DFT results

We ran PBE0@PBE on orthorhombic Cs2S3 [No. 36] (on the lattice of Cs2Se3) and found that its theoretical band gap is 3.2 eV.